Computed values

Q: What does r2SCAN+SOC give for InPd5Se (space group P4/mmm, no. 123)?
A: The N(E) within ~0.4 eV of E_F is 0.407 states/eV per atom.

Task: estimate the PBEsol result for the (10-10) facet of α-NiS (film thickness 5.9 Å).
Answer: work function 5.41 eV

Q: What does HSE06 give for HfAg3 (space group P4/nmm)?
A: The N(E) within ~0.2 eV of E_F is 0.284 states/eV per atom.

Task: estimate the PET-OMat-S (machine-learned potential) result for the neutral Ta vacancy (V_{Ta}) (3-fold site) in IrTa4C2 (space group P21/m, no. 11) (pure-element reservoirs, 28-atom supercell).
Answer: energy of formation 3.52 eV

Q: What does HSE06 give for the (110) surface of NaTl2AlF6 (space group Fm-3m) (11.7 Å film)?
A: The calculated minimum direct band gap is 5.167 eV.

Task: estimate the r2SCAN result for ordered CdS0.25Se0.25Te0.5 (space group Pmmm, no. 47).
Answer: volume 25.1 Å3/atom

Q: What does r2SCAN+rVV10 give for Mo replacing Fe (Mo_{Fe}) in ZnAuFe (space group P4/nmm, no. 129) (1-in-8 replacement)?
A: The substitution energy E_sub is 0.89 eV.

Task: estimate the PBEsol result for Ga substituting for Sn in BeAg2SnS4 (space group I-42m) (1 in 4).
Answer: substitution energy E_sub -0.47 eV

Q: What does MACE-MPA-0 (machine-learned potential) give for As substituting for Bi in Y4Sb3Bi (space group Pm-3m) (1 in 4)?
A: The substitution energy E_sub is -1.23 eV.

Q: What does r2SCAN give for FeLaCa2O6 (space group R-3, no. 148) (remark: not the ground state)?
A: The calculated width of the largest electronic gap close to E_F is 1.262 eV and the calculated E_gap (HOMO-LUMO) is 1.262 eV.

Task: estimate the PET-MAD-S 1.6 (machine-learned potential) result for ordered ZrIn0.5Al0.375Ga0.125 (space group I4/mmm, no. 139).
Answer: arithmetic mean of the Voigt and Reuss shear moduli 49.86 GPa, Young's modulus (Voigt–Reuss–Hill average) 126.9 GPa, largest normal-mode wavenumber at the simulation cell's Brillouin-zone center 315.4 1/cm, alloy formation enthalpy from the P4/mmm parent compounds Zr2InAl and Zr2InGa -0.990 meV/atom, Voigt-Reuss-Hill Poisson ratio ν_VRH 0.273 and isotropic aggregate V_P 4.850 km s⁻¹

Task: estimate the HSE06 result for the (10-11) surface of SrTiO3 (space group R-3) (17.8 Å film).
Answer: surface energy per unit area 0.66 J/m^2